near-interfacial Si DB (three back bonds to C) with added H in a stack of SiO2 on (11-20)-face 4H-SiC, depth 0.8 Å in 4H-SiC, interface 1 by HISS (remark: one site in one model; shallow levels aren't counted; a lower structure may be missing) -> stable charge state at the VBM of 4H-SiC 1 e, defect charge state with the Fermi level at the conduction band edge of 4H-SiC 0.00 e